Formula  Space group  System  Functional  Computed smallest direct gap [eV]
AlB$_2$N$_3$  Imm2  P = 10 GPa  DFT-r2SCAN  3.917